Calculated properties

α-cristobalite SiO2(101) with 4.9 single silanols per nm², surface O atom (bonded to Si, and to Sb of the adsorbate; 0.4 Å below the adsorbate-free surface's top heavy atom) beside the adsorbed product of the step O-SbI2* + H2O → O-SbI(OH)* + HI (earlier: SbI3 binds at O-H and loses I as HI), coverage 0.61 per nm² / r2SCAN+rVV10 (remark: the product may have lower forms) / bond length O-Si: 1.61 Å / bond length O-Sb (to the adsorbate): 1.94 Å